First-principles data

Crystal	Space group	Case	Theory	Remark	Result
Sn₃O₄	P4₂/mbc, No. 135	C_{O} defect, site 8h at 0.1 0.62 0	r²SCAN with HSE06 band edges	further charges may be stable	no. of unpaired electrons for defect charge 0 0.00; no. of unpaired electrons for defect charge -1 1; no. of unpaired electrons for defect charge -2 0.00
marcasite FeTe2	Pnnm	(100) surface, ending in half a plane of Fe over Te, from the bulk band edges	r2SCAN meta-GGA	-	ionization potential 4.42 eV
RhInSr₃O₆	R3̄c, No. 167	Li_{Sr} defect	HSE06 hybrid DFT	further charges may be stable	(0/−) level relative to the valence band maximum 0.69 eV; (0/−) level's depth below the conduction band minimum 2.63 eV
Ba3Fe2PtO9	P63mc	(10-10) surface, ending in half a plane of Ba2Fe2 over O	r2SCAN meta-GGA	-	local magnetic moment of the topmost Fe atoms 3.23 μ_B
Zn₂SrO₃	Immm, No. 71	La_{Sr} defect	HSE06 hybrid DFT	-	(+/0) level relative to the valence band maximum 2.97 eV; (+/0) level's depth below the conduction band minimum 0.01 eV
trigonal Mo₂HfO₈	P3̄1c, No. 163	Mo_{Hf} defect, site 2b at 0 0 0	r²SCAN+rVV10 with HSE06 band edges	-	no. of unpaired electrons for defect charge +2 0.00; no. of unpaired electrons for defect charge +1 1; no. of unpaired electrons for defect charge 0 2; no. of unpaired electrons for defect charge -1 3
cinnabar (HgS)	P3221	Cl on S's site	r²SCAN+rVV10 with HSE06 band edges	-	(+/−) level relative to the valence band maximum 1.73 eV; (+/−) level's depth below the conduction band minimum 0.48 eV
AlTlGeS₃	P2₁/m, No. 11	S_{Ge} defect, in the growth that favours it most	r²SCAN with HSE06 band edges	-	defect formation energy of the 0 charge state for EF at the valence band edge 1.86 eV; defect formation energy of the -1 charge state for EF at the valence band edge 1.88 eV; defect formation energy of the -2 charge state for EF at the valence band edge 1.93 eV
BN	F4̄3m, No. 216	S_{N}–Vac_{B} complex	HSE06 hybrid DFT	S_N–v_B(0) has rearranged away from the named sites	binding energy for neutral pair from neutral constituents (positive means attraction) 7.47 eV
CdAg₄Si₂S₇	Cc, No. 9	Vac_{S} defect, site 4a at 0.43 0.28 0.94	r²SCAN with HSE06 band edges	further charges may be stable	no. of unpaired electrons for defect charge +2 0.00; no. of unpaired electrons for defect charge 0 0.00; no. of unpaired electrons for defect charge -1 1; no. of unpaired electrons for defect charge -2 0.00
zinc-blende InP	F-43m	Sn on P's site	DD-RSH-CAM	further charges may be stable	emission linewidth at 300 K for hole capture by the -1 charge state 0.26 eV
rutile GeO₂	-	As_{Ge}–F_{O} complex	PBE0	-	binding energy for As_{Ge}⁺ + F_{O}⁺ → (As_{Ge}-F_{O})²⁺ (positive means attraction) -0.55 eV; binding energy for As_{Ge}⁻ + F_{O}⁺ → (As_{Ge}-F_{O})⁰ (positive means attraction) 1.26 eV